First-principles data

| formula | symmetry | case | functional | remark | result |
|---|---|---|---|---|---|
| the reaction CH2CC* → CHCC* + H* on Al/Ir-terminated IrAl(110) | - | - | RPBE//rev-vdW-DF2 | - | reaction barrier measured from the adsorbed reactant 1.35 eV |
| amorphous InGaZnO_x (In/Ga/Zn molar ratio 4/2/3) | - | 14 O atoms (those within 4 Å of the defect) at an O vacancy (charge +2; the missing O was bonded to 3 In and 1 Ga; nearest metals In at 2.0 Å, In at 2.4 Å, In at 2.7 Å, Ga at 2.9 Å and In at 3.2 Å) | r2SCAN meta-GGA | not checked against measurements; a learned potential made the glass; without the cell's charged background, about 0.2 eV higher per unit of positive charge | average initial-state O 1s core-level binding energy shift relative to the same atoms in the defect-free structure 0.09 eV |
| methyl-terminated OSG (SiCOH) with Me/Si ≈ 0.67 (Si27C18O45H54 cell) | - | reaction Si-O + NH3 → Si-NH2 + H-O of one molecule with one Si-O bond, at one 1.63 Å bond selected for a low product energy, attacked Si coordinated by 3 O and 1 C, leaving O by 2 Si, Si–O–Si angle 138° | r2SCAN on r2SCAN+rVV10 geometries | barely checked against measurements; the glass is a bond-switching model; probably about 0.2 eV too low, to judge by coupled cluster on molecules | energy of the activated complex relative to the free gas and the bare glass 1.21 eV; reaction barrier measured from the molecule's most stable state beside the bond 0.67 eV |
| NiAs-type RhTe | - | - | r2SCAN meta-GGA | not checked against measurements | product of bulk resistivity and electron mean free path for current along a, with constant mean free path 12.3 ×10⁻¹⁶ Ω m²; (ρ₀λ)_c, constant mean free path 7.86 ×10⁻¹⁶ Ω m²; orientation-averaged ρ₀λ figure of merit in the constant-mean-free-path approximation 10.4 ×10⁻¹⁶ Ω m² |
| La7Ni16 | I-42m | r2SCAN structure | HSE06 + Boltzmann transport with a constant relaxation time | the same calculation in r2SCAN missed its lab check on Hall coefficients for a constant mean free path | low-field Hall coefficient R0 for H ∥ a at T = 295 K 14.5 ×10⁻¹⁰ m³/C; ordinary Hall resistivity per unit field ρH/B at 295 K for weak B along c (negative for electron-like conduction) 15.8 ×10⁻¹⁰ m³/C; directional mean of the ordinary Hall coefficient for ωcτ ≪ 1 at 295 K (RH < 0 for electrons) 15.0 ×10⁻¹⁰ m³/C |
| gaseous Zr(iPr)Cl3 | - | name: trichloro(isopropyl)zirconium | ωB97M-V//ωB97X-D3(BJ) | not checked against measurements | vertical IP 9.29 eV; adiabatic ionisation energy 8.49 eV; EA (vertical) 0.67 eV; EA (adiabatic) 1.24 eV; E(neutral) − E(anion) at the anion's equilibrium geometry 1.80 eV |
| Al(N(CH3)2)2* + CoCl2* → Al(N(CH3)2)2Cl* + CoCl* on the Al/Co-terminated CoAl(110) surface | - | - | RPBE//rev-vdW-DF2 | a lower minimum lies just before the saddle | activation energy relative to the separately adsorbed reactants 0.41 eV |
| monoclinic HfO2 | P21/c | C on O's site next to interstitial H, charge +3, on the O site with 3 Hf at 2.04 to 2.14 Å, atom: C with 1 H at 1.08 Å, 2 O at 1.44 to 1.46 Å and 3 Hf at 2.35 to 2.71 Å, part of the defect | r2SCAN ΔSCF | such values missed their lab check | C 1s core-level binding energy shift relative to interstitial C in charge state +4 -4.47 eV; initial-state contribution to the C 1s core-level shift relative to interstitial C in charge state +4 -3.81 eV; final-state screening term in ΔEB(C 1s) relative to C_i(q = +4) -0.66 eV |
| Ta(CH3OH)(CH3O)2(NH)* decomposition to Ta(CH3O)2(NH)* and CH3OH* over the N-terminated (10-11) facet of epsilon-TaN | - | - | r2SCAN+rVV10//rev-vdW-DF2 | the same calculation in rev-vdW-DF2 missed its lab check | reaction barrier measured from the adsorbed reactant 0.62 eV |
| a free-standing (111) film of 5 cation layers cut from cubic (fluorite, Fm-3m) CeO2 | - | bare | r2SCAN on r2SCAN+rVV10 geometries | not checked against measurements | γ_surf (mean of both faces) 0.8 J m⁻²; energy relative to the bulk cubic (fluorite, Fm-3m) phase 268.3 meV per cation; magnitude of the vacuum potential step across the slab 0.01 eV |
| one Co atom on free-standing monolayer 1H-WSe2 with one W vacancy | - | - | r2SCAN+rVV10 | not checked against measurements; the atom falls into the opening, which then holds it; leaving the opening costs more | penetration barrier from above, relative to the landing site 0.00 eV; Eb(bottom→top) through the sheet, referenced to the landing site 0.00 eV |
| bare α-quartz SiO2(0001), closed by siloxane bridges | - | reaction Hf(NEtMe)4 → Hf(NEtMe)3* + NEtMe* (dissociative adsorption), 1.44 nm² cell | r2SCAN+rVV10 | this method missed its lab check on barriers; may be largely strain | activation barrier from the adsorbed state 3.23 eV; saddle-point energy relative to the separated reactants 2.45 eV; energy barrier of the reverse step 0.02 eV; Ea,overall (largest energy increase from any state to a later one) 3.23 eV |